formula, system, functional, net spin on all the Ca atoms [electrons], net spin on all the O atoms [electrons], net spin on all the Zr atoms [electrons]
monoclinic zirconium(IV) oxide, "V_O-Ca_Zr associate, q = -1, S = 1/2, 3-fold coordinated O site with a mean Zr–O distance of 2.09 Å, approximate C1 symmetry", PBEsol on HSE06 geometries, 0.11, 0.29, 0.60